Computed values

With HSE06, we obtain for HfO₂ (Pbcn) (+1.5% uniaxial strain parallel to [001]) a longest distance from Hf to its first shell of neighbours of 2.143 Å and a mean transverse strain of -0.408 %.